Task: estimate the r2SCANh result for CaMgSe2 (space group R-3m).
Answer: magnetization M 0.00 Bohr magnetons per atom